Calculated properties

Compound, System, Method, Remark, Shortest bond length Rh-Rh [Å], Longest bond length Rh-Rh [Å], Bond length Rh-O (to the adsorbate) [Å]
bare Rh(111), "surface Rh atom (bonded to 9 Rh, and to O of the adsorbate; 0.1 Å above the adsorbate-free surface's top heavy atom; one of 3 alike) beside the adsorbed product of the step OH* → O* + H* (earlier: OH is adsorbed alone), coverage 1.01 per nm²", r2SCAN+rVV10, the product may have lower forms, 2.65, 2.73, 1.98